* BaSrPbO4 in Cmcm: r2SCAN meta-GGA EFG V_zz (Ba) -9.29 ×10²¹ V/m², Ba quadrupolar asymmetry parameter η_Q 0.02, magnitude of C_Q(Ba) 53.0 MHz, highest-frequency Ba NQR line 26.5 MHz, EFG V_zz (Sr) -6.30 ×10²¹ V/m², Sr quadrupolar asymmetry parameter η_Q 0.05
* La2CuSn in P21/m: r2SCAN meta-GGA EFG V_zz (Cu) 7.75 ×10²¹ V/m², Cu quadrupolar asymmetry parameter η_Q 0.17, magnitude of C_Q(Cu) 41.2 MHz, highest-frequency Cu NQR line 20.7 MHz, EFG V_zz (Sn) 3.62 ×10²¹ V/m², Sn quadrupolar asymmetry parameter η_Q 0.21
* Ca2AgGe2Si in Fmmm: r2SCAN meta-GGA EFG V_zz (Ag) 12.3 ×10²¹ V/m², Ag quadrupolar asymmetry parameter η_Q 0.22, EFG V_zz (Ge) 4.59 ×10²¹ V/m², Ge quadrupolar asymmetry parameter η_Q 0.06, magnitude of C_Q(Ge) 21.8 MHz, highest-frequency Ge NQR line 3.62 MHz
* trinickel phosphide in I-4: r2SCAN meta-GGA EFG V_zz (P) -0.92 ×10²¹ V/m², P quadrupolar asymmetry parameter η_Q 0.73
* RbTc2F11 in Ibam: r2SCAN meta-GGA EFG V_zz (Rb) 2.67 ×10²¹ V/m², Rb quadrupolar asymmetry parameter η_Q 0.80, magnitude of C_Q(Rb) 8.61 MHz, highest-frequency Rb NQR line 4.75 MHz, EFG V_zz (Tc) -8.77 ×10²¹ V/m², Tc quadrupolar asymmetry parameter η_Q 0.04
* RbTlCuCl4 in P2_1/m: r2SCAN+U+rVV10 EFG V_zz (Cu) -16.7 ×10²¹ V/m², Cu quadrupolar asymmetry parameter η_Q 0.73, magnitude of C_Q(Cu) 89.0 MHz, highest-frequency Cu NQR line 48.3 MHz
* CaEu(CN2)Cl2 in Cm: r2SCAN meta-GGA EFG V_zz (Ca) 1.27 ×10²¹ V/m², Ca quadrupolar asymmetry parameter η_Q 0.82, magnitude of C_Q(Ca) 1.25 MHz, highest-frequency Ca NQR line 0.249 MHz, EFG V_zz (Eu) 4.29 ×10²¹ V/m², Eu quadrupolar asymmetry parameter η_Q 0.04
* CuCoF4 in I4/mcm: r2SCAN+U EFG V_zz (Cu) -17.4 ×10²¹ V/m², Cu quadrupolar asymmetry parameter η_Q 0.04, magnitude of C_Q(Cu) 92.6 MHz, highest-frequency Cu NQR line 46.3 MHz, EFG V_zz (Co) 1.59 ×10²¹ V/m², Co quadrupolar asymmetry parameter η_Q 0.00